Simulation summary

Task: estimate the DD-PBE0 on r2SCAN geometries result for Ag_i in a-SiCN:H ([H] = 39 at.%) (averaged over the lowest-energy site in each cell) (remark: not checked against measurements; the glass is a bond-switching model; charge or spin leaves the guest in some cells; this method may prefer other sites).
Answer: trap level Et − Ev (2+/1+) 0.41 eV